Calculated properties

(111)-oriented Ni₆In₂N surface (Fm-3m), 13.0 Å thick layer / r2SCAN / density of electronic states g(E) within roughly 0.2 eV on either side of the Fermi level: 0.707 states/eV per atom
β-KP₂BiSe₆, neutral selenium monovacancy (site 2 of 6), 40-atom simulation cell / B3PW91 / calculated widest band gap in the vicinity of the Fermi level: 2.637 eV / calculated HOMO-LUMO gap: 2.637 eV
V₇Ni (I4/mmm), cobalt-for-nickel substitution, 1-in-4 replacement / PBEsol / energy of substitution: -0.24 eV
rhombohedral BiAlO₃ (R3c), platinum-for-bismuth substitution, 1-in-8 replacement / r2SCAN+rVV10 / total spin magnetic moment of the cell: 1 μ_B / maximum site-projected spin moment: 0.492 μ_B
TiCoGe (P63mc), (10-10) surface, 3.4 Å film / LDA / net spin moment: 0.38 μB/atom
(010)-oriented TaMoSi surface (Ima2), 9.0 Å thick layer / HISS / density of electronic states g(E) within roughly 0.2 eV on either side of the Fermi level: 0.682 states/eV per atom
Ta₂NbC₃ (P-3m1) / PET-OMAD-S (machine-learned potential) / heat of formation: -0.67 eV/atom
RhCoP (P4/nmm) / r2SCAN / heat of formation: -0.61 eV/atom
MgZnSe₂ (Pmc2₁), arsenic-for-selenium substitution (site 2 of 2), 1-in-16 replacement / DD-RSH-CAM / calculated HOMO-LUMO gap: 1.734 eV / total spin magnetic moment of the cell: 1 μ_B / maximum site-projected spin moment: 0.348 μ_B
(110)-oriented NiBiO₄ surface (I4₁md), 9.5 Å thick layer / HISS (remark: doubtful: this k-mesh is coarse for a metal) / electron affinity (EA): 6.56 eV
Al₁₁RhO₁₈ (P1), middle impurity pair / r2SCAN+rVV10 (remark: doubtful: the cells may differ in a second way, such as a distortion that only some of them made, so their differences needn't come from the stated change) / calculated widest band gap in the vicinity of the Fermi level: 1.638 eV / calculated HOMO-LUMO gap: 1.638 eV
(001)-oriented CaLa₄N₄ surface (I4/m), 10.5 Å thick layer / AM05 / density of electronic states g(E) within roughly 0.2 eV on either side of the Fermi level: 0.522 states/eV per atom
(100)-oriented CaNiPN surface (P4/nmm), 10.9 Å thick layer / r2SCAN / vacuum work function: 3.27 eV
Pd₅Ni (P4/mmm) / r2SCAN / density of electronic states g(E) within roughly 0.2 eV on either side of the Fermi level: 1.106 states/eV per atom / spin polarization ratio near the Fermi energy: -63.40 % / maximum site-projected spin moment: 1.095 μ_B
diarsenic triselenide (As₂Se₃) (P-3m1), sheet, thickness of 3 layers / GW (G0W0 from r2SCAN) / calculated smallest direct gap: 1.053 eV; vs expt.: bulk As2Se3 (phase not stated): smallest direct gap = 2.0 eV (single crystal, 300 K, optical absorption)
Ru₂PtNiAl₄ (P4/mmm), copper-for-nickel substitution, 1-in-4 replacement / r2SCAN+rVV10 / density of electronic states g(E) within roughly 0.4 eV on either side of the Fermi level: 0.260 states/eV per atom
Ba2FeNbO6 (P4/mmm), Hf substituting for Nb, 1 in 4 / HSE12 (remark: not the ground state) / maximum site-projected spin moment: 4.164 μ_B
(100)-oriented CrRh₈ surface (I4/mmm), 8.0 Å thick layer / mBEEF / vacuum work function: 4.32 eV
(100)-oriented Ga₅P₃Sb₂ surface (Imm2), 8.1 Å thick layer / HSE06 / calculated energy gap: 1.61 eV
WIr2Al (P4/mmm) / HSE06 / density of electronic states g(E) within roughly 0.4 eV on either side of the Fermi level: 0.178 states/eV per atom / G_VRH: 193.6 GPa / Young's modulus (Voigt–Reuss–Hill average): 481.6 GPa / C11: 636.1 GPa / C12: 130.6 GPa / C13: 200.1 GPa
sodium trifluorocuprate (NaCuF₃) (Pnma), (001) face, 10.7 Å thick layer / HSE12s / net spin moment: 0.20 μB/atom
Co₂Pt₄Ni₃ (C2/m) / EAM (force field) / G_VRH: 57.23 GPa / Young's modulus (Voigt–Reuss–Hill average): 157.6 GPa / highest Γ-point phonon frequency of the simulation cell: 247.3 cm⁻¹ / Poisson's ratio (Voigt–Reuss–Hill average): 0.377 / polycrystalline longitudinal sound velocity: 4.265 km/s / shear sound speed (polycrystalline): 1.898 km/s
CoPd4Ni3 (P3m1), (11-20) surface, 5.3 Å film / PBEsol / net spin moment: 0.66 μB/atom
Mn₂Pd₄SnSb (R-3m), lead-for-antimony substitution, 1-in-4 replacement / PBEsol+DMFT / highest long-lived on-site d-electron moment in the paramagnetic (PM) phase: 3.980 μ_B / largest instantaneous d-shell magnetic moment: 4.055 μ_B
CaZnOS (P63mc), (11-20) surface, 3.7 Å film / LDA (remark: doubtful: it includes the strain energy of another functional's geometry) / specific surface energy: 0.79 J/m^2
Sc₄Pt₂Zn (R-3m) / PBEsol / density of electronic states g(E) within roughly 0.4 eV on either side of the Fermi level: 0.743 states/eV per atom
Sr₃GaO (Pm-3m) / HSE06 / Poisson's ratio (Voigt–Reuss–Hill average): 0.361 / polycrystalline longitudinal sound velocity: 3.719 km/s / shear sound speed (polycrystalline): 1.736 km/s / Debye temperature (elastic): 193.8 K
scheelite SrWO4 (I41/a), Sc substituting for W, 1 in 10 / HSE06 / calculated widest band gap in the vicinity of the Fermi level: 2.596 eV / calculated HOMO-LUMO gap: 2.520 eV / total spin magnetic moment of the cell: 3 μ_B / maximum site-projected spin moment: 0.867 μ_B
Co₅Ga₆ (Immm) / OFR2 (remark: doubtful: it includes the strain energy of another functional's geometry) / heat of formation: -0.29 eV/atom
(100)-oriented Y₃PSb₂ surface (I4/mmm), 4.2 Å thick layer / r2SCAN / ionization potential: 4.25 eV
HfTaVC2 (R3m), (11-20) surface, 7.8 Å film / HSE06 / density of electronic states g(E) within roughly 0.2 eV on either side of the Fermi level: 0.315 states/eV per atom
MnNi₄Si₂Ge₄ (I-42m) / MACE-MPA-0 (machine-learned potential) / Debye temperature (elastic): 364.6 K